InAlAsP (space group #25) by MACE-MPA-0 (machine-learned potential) => volume per atom 24.8 Å³ per atom
SbFeS3 (space group #161) by DFT-PBE (remark: doubtful) => largest atomic spin magnetic moment 0.806 Bohr magnetons
cesium lithium antimonide (CsLi2Sb) (space group #225) by DFT-r2SCAN (remark: doubtful) => lowest optical phonon frequency at Γ (imaginary shown as negative) 63.70 cm-1
CdZnS2 (space group P3m1) by HSE06@PBE => calculated minimum direct energy gap 2.429 eV